Simulation summary

Crystal & System & Method & Remark & Initial-state O 1s binding energy relative to the average for oxygen in the defect-free film [eV] & O 1s BE shift (initial state only, same atom, defective minus pristine) [eV] \\
\hline
amorphous InGaZnO4 of low density (5.24 g/cm³) & O atom (bonded to 2 In and 1 Ga; 3.69 Å from the defect) at interstitial H (charge -1; as a hydroxyl; nearest metals Zn at 2.5 Å, In at 2.5 Å, In at 2.6 Å, Zn at 2.6 Å and In at 3.6 Å) & r2SCAN meta-GGA & not checked against measurements; a learned potential made the glass; metals trap two of the electrons, and in HSE06 such forms are almost never as stable as charge +1; includes a lasting rearrangement of the glass; without the cell's charged background, about 0.2 eV higher per unit of positive charge; with the core hole its sign may differ & 0.34 & 0.15 \\